r²SCAN run on monoclinic MoO3 (Pc) finished: conduction-band density-of-states effective mass = 3.0 m0, N_c at 300 K = 1.3e+20 cm^-3, energy separation between the two lowest conduction bands = 0.00 eV, hole eff. mass = 2.8 m0, density-of-states mass m_d* for holes = 3.5 m0, N_v at 300 K = 1.7e+20 cm^-3
r²SCAN run on monoclinic ZnAl2SiO6 (C2/c) finished: conduction-band density-of-states effective mass = 0.53 m0, N_c at 300 K = 9.7e+18 cm^-3, energy separation between the two lowest conduction bands = 2.24 eV, hole eff. mass = 3.4 m0, density-of-states mass m_d* for holes = 7.6 m0, N_v at 300 K = 5.3e+20 cm^-3
r²SCAN run on GaNbF6 (P312) finished: conduction-band density-of-states effective mass = 16 m0, N_c at 300 K = 1.6e+21 cm^-3, energy separation between the two lowest conduction bands = 0.01 eV, hole eff. mass = 1.8 m0, density-of-states mass m_d* for holes = 1.8 m0, N_v at 300 K = 5.9e+19 cm^-3
r2SCAN+rVV10 run on orthorhombic Rb2CoSe2 (Ibam) finished: conduction-band density-of-states effective mass = 15 m0, N_c at 300 K = 1.5e+21 cm^-3, E(next same-spin CB) − E(lowest CB) = 0.05 eV, hole eff. mass = 3.6 m0, density-of-states mass m_d* for holes = 10 m0, N_v at 300 K = 8.4e+20 cm^-3
r²SCAN run on n = 2 Ruddlesden–Popper Sr3Ti2O7 finished: conduction-band density-of-states effective mass = 1.5 m0, N_c at 300 K = 4.7e+19 cm^-3, energy separation between the two lowest conduction bands = 0.06 eV, hole eff. mass = 2.3 m0, density-of-states mass m_d* for holes = 3.7 m0, N_v at 300 K = 1.8e+20 cm^-3
r2SCAN+U run on CuCoMnO4 (P4122) finished: conduction-band density-of-states effective mass = 1.3 m0, N_c at 300 K = 3.6e+19 cm^-3, E(next same-spin CB) − E(lowest CB) = 0.06 eV, opposite-spin CB edge relative to the overall CB minimum = 1.16 eV, hole eff. mass = 3.4 m0, density-of-states mass m_d* for holes = 3.7 m0
r²SCAN run on NaLi2AsS4 (I-42m) finished: conduction-band density-of-states effective mass = 0.65 m0, N_c at 300 K = 1.3e+19 cm^-3, energy separation between the two lowest conduction bands = 2.08 eV, hole eff. mass = 2.8 m0, density-of-states mass m_d* for holes = 3.9 m0, N_v at 300 K = 1.9e+20 cm^-3
r2SCAN+rVV10 run on Li3NdPm2Te6 (C2/m) finished: conduction-band density-of-states effective mass = 1.0 m0, N_c at 300 K = 2.6e+19 cm^-3, energy separation between the two lowest conduction bands = 0.39 eV, hole eff. mass = 0.52 m0, density-of-states mass m_d* for holes = 0.96 m0, N_v at 300 K = 2.3e+19 cm^-3
r2SCAN+rVV10 run on monoclinic C12H13BN8 (P21) finished: conduction-band density-of-states effective mass = 10 m0, N_c at 300 K = 8e+20 cm^-3, energy separation between the two lowest conduction bands = 0.00 eV, hole eff. mass = 9.8 m0, density-of-states mass m_d* for holes = 10 m0, N_v at 300 K = 8.5e+20 cm^-3
r²SCAN run on rhombohedral TiV(PO4)3 (R3c) finished: conduction-band density-of-states effective mass = 10 m0, N_c at 300 K = 8.2e+20 cm^-3, energy separation between the two lowest conduction bands = 0.00 eV, hole eff. mass = 5.5 m0, density-of-states mass m_d* for holes = 8.2 m0, N_v at 300 K = 5.9e+20 cm^-3
r2SCAN+rVV10 run on Na2CaMgBi2 (Pmc21) finished: conduction-band density-of-states effective mass = 0.071 m0, N_c at 300 K = 4.8e+17 cm^-3, energy separation between the two lowest conduction bands = 0.73 eV, hole eff. mass = 0.29 m0, density-of-states mass m_d* for holes = 0.54 m0, N_v at 300 K = 1e+19 cm^-3
r2SCAN+rVV10 run on monoclinic PdGa2Br6Cl2 (C2/m) finished: conduction-band density-of-states effective mass = 9.5 m0, N_c at 300 K = 7.3e+20 cm^-3, energy separation between the two lowest conduction bands = 2.06 eV, hole eff. mass = 8.2 m0, density-of-states mass m_d* for holes = 9.6 m0, N_v at 300 K = 7.4e+20 cm^-3
r²SCAN run on rhombohedral Ca3TeO6 (R3) finished: conduction-band density-of-states effective mass = 0.58 m0, N_c at 300 K = 1.1e+19 cm^-3, energy separation between the two lowest conduction bands = 2.36 eV, hole eff. mass = 5.1 m0, density-of-states mass m_d* for holes = 10 m0, N_v at 300 K = 8e+20 cm^-3
r2SCAN+rVV10 run on orthorhombic AsHS2 (Pna21) finished: conduction-band density-of-states effective mass = 3.3 m0, N_c at 300 K = 1.5e+20 cm^-3, energy separation between the two lowest conduction bands = 0.00 eV, hole eff. mass = 2.4 m0, density-of-states mass m_d* for holes = 6.0 m0, N_v at 300 K = 3.7e+20 cm^-3
r2SCAN+U run on Sr3ZrV2O9 (C2) finished: conduction-band density-of-states effective mass = 2.8 m0, N_c at 300 K = 1.1e+20 cm^-3, E(next same-spin CB) − E(lowest CB) = 0.51 eV, hole eff. mass = 3.7 m0, density-of-states mass m_d* for holes = 4.0 m0, N_v at 300 K = 2e+20 cm^-3
r2SCAN+U run on K3MgV2F9 (P-3m1) finished: conduction-band density-of-states effective mass = 0.53 m0, N_c at 300 K = 9.8e+18 cm^-3, E(next same-spin CB) − E(lowest CB) = 1.00 eV, hole eff. mass = 38 m0, energy separation to the next valence band of the same spin = 0.00 eV
r²SCAN run on Ra2PbO4 (I4/mmm) finished: conduction-band density-of-states effective mass = 0.40 m0, N_c at 300 K = 6.3e+18 cm^-3, energy separation between the two lowest conduction bands = 3.01 eV, hole eff. mass = 1.7 m0, density-of-states mass m_d* for holes = 4.9 m0, N_v at 300 K = 2.8e+20 cm^-3
r2SCAN+U run on triclinic Co3O2F4 (P-1) finished: conduction-band density-of-states effective mass = 16 m0, N_c at 300 K = 1.6e+21 cm^-3, E(next same-spin CB) − E(lowest CB) = 0.07 eV, opposite-spin CB edge relative to the overall CB minimum = 0.35 eV, hole eff. mass = 9.3 m0, density-of-states mass m_d* for holes = 5.4 m0
r2SCAN+rVV10 run on orthorhombic K2RhBr5 (Cmcm) finished: conduction-band density-of-states effective mass = 1.6 m0, N_c at 300 K = 5.3e+19 cm^-3, energy separation between the two lowest conduction bands = 0.89 eV, hole eff. mass = 4.2 m0, density-of-states mass m_d* for holes = 8.7 m0, N_v at 300 K = 6.5e+20 cm^-3
r2SCAN+U run on orthorhombic Li5CrBr4Cl4 (Cmmm) finished: conduction-band density-of-states effective mass = 12 m0, N_c at 300 K = 1e+21 cm^-3, E(next same-spin CB) − E(lowest CB) = 0.01 eV, hole eff. mass = 1.3 m0, density-of-states mass m_d* for holes = 3.5 m0, N_v at 300 K = 1.6e+20 cm^-3
r2SCAN+rVV10 run on KPbSCl (R3m) finished: conduction-band density-of-states effective mass = 0.61 m0, N_c at 300 K = 1.2e+19 cm^-3, energy separation between the two lowest conduction bands = 1.78 eV, hole eff. mass = 2.0 m0, density-of-states mass m_d* for holes = 6.7 m0, N_v at 300 K = 4.3e+20 cm^-3
r²SCAN run on tetragonal RbZn4P3 (P4/mmm) finished: conduction-band density-of-states effective mass = 0.63 m0, N_c at 300 K = 1.2e+19 cm^-3, energy separation between the two lowest conduction bands = 1.17 eV, hole eff. mass = 0.66 m0, density-of-states mass m_d* for holes = 2.5 m0, N_v at 300 K = 1e+20 cm^-3
r2SCAN+rVV10 run on monoclinic Ca2PdCl8 (C2/m) finished: conduction-band density-of-states effective mass = 3.0 m0, N_c at 300 K = 1.3e+20 cm^-3, energy separation between the two lowest conduction bands = 0.41 eV, hole eff. mass = 4.1 m0, density-of-states mass m_d* for holes = 9.0 m0, N_v at 300 K = 6.7e+20 cm^-3
r²SCAN run on rhombohedral Ag3MnSc3S8 (R-3m) finished: conduction-band density-of-states effective mass = 2.3 m0, N_c at 300 K = 8.8e+19 cm^-3, E(next same-spin CB) − E(lowest CB) = 0.54 eV, hole eff. mass = 0.64 m0, density-of-states mass m_d* for holes = 1.4 m0, N_v at 300 K = 4e+19 cm^-3
r2SCAN+rVV10 run on rhombohedral RbTmS2 (R-3m) finished: conduction-band density-of-states effective mass = 1.3 m0, N_c at 300 K = 3.7e+19 cm^-3, energy separation between the two lowest conduction bands = 2.56 eV, hole eff. mass = 0.85 m0, density-of-states mass m_d* for holes = 1.7 m0, N_v at 300 K = 5.8e+19 cm^-3
r²SCAN run on cubic CsBC3BrF9 (P213) finished: conduction-band density-of-states effective mass = 10 m0, N_c at 300 K = 7.9e+20 cm^-3, energy separation between the two lowest conduction bands = 0.00 eV, density-of-states mass m_d* for holes = 49 m0, N_v at 300 K = 8.5e+21 cm^-3, energy spacing of the two uppermost valence bands = 0.00 eV
r²SCAN run on triclinic Cs2Li2SiO4 (P-1) finished: conduction-band density-of-states effective mass = 0.55 m0, N_c at 300 K = 1e+19 cm^-3, energy separation between the two lowest conduction bands = 0.80 eV, hole eff. mass = 5.4 m0, density-of-states mass m_d* for holes = 5.9 m0, N_v at 300 K = 3.6e+20 cm^-3
r2SCAN+rVV10 run on triclinic AuCl2 (P-1) finished: conduction-band density-of-states effective mass = 2.2 m0, N_c at 300 K = 8.2e+19 cm^-3, energy separation between the two lowest conduction bands = 0.03 eV, hole eff. mass = 2.2 m0, density-of-states mass m_d* for holes = 4.1 m0, N_v at 300 K = 2.1e+20 cm^-3
r2SCAN+U run on rhombohedral NaBi2FeO6 (R3) finished: conduction-band density-of-states effective mass = 0.56 m0, N_c at 300 K = 1e+19 cm^-3, E(next same-spin CB) − E(lowest CB) = 0.67 eV, hole eff. mass = 2.1 m0, density-of-states mass m_d* for holes = 2.4 m0, N_v at 300 K = 9.2e+19 cm^-3
r2SCAN+rVV10 run on orthorhombic Rb4HCl3 (Cmmm) finished: conduction-band density-of-states effective mass = 2.3 m0, N_c at 300 K = 8.5e+19 cm^-3, energy separation between the two lowest conduction bands = 0.37 eV, hole eff. mass = 9.0 m0, density-of-states mass m_d* for holes = 12 m0, N_v at 300 K = 1e+21 cm^-3
r²SCAN run on orthorhombic SrCuInS3 (Cmcm) finished: conduction-band density-of-states effective mass = 0.27 m0, N_c at 300 K = 3.6e+18 cm^-3, energy separation between the two lowest conduction bands = 1.26 eV, hole eff. mass = 2.2 m0, density-of-states mass m_d* for holes = 4.3 m0, N_v at 300 K = 2.2e+20 cm^-3
r2SCAN+U run on monoclinic NiTi2O5 (C2/c) finished: conduction-band density-of-states effective mass = 5.0 m0, N_c at 300 K = 2.8e+20 cm^-3, E(next same-spin CB) − E(lowest CB) = 0.00 eV, hole eff. mass = 7.8 m0, density-of-states mass m_d* for holes = 17 m0, N_v at 300 K = 1.7e+21 cm^-3